Simulation summary

NbNi2B2 in Cmc21; DFT (r2SCAN); elastic stiffness constant C11: 409 GPa; elastic stiffness constant C12: 206 GPa; elastic stiffness constant C13: 219 GPa; elastic stiffness constant C22: 455 GPa; elastic stiffness constant C23: 175 GPa; elastic stiffness constant C33: 455 GPa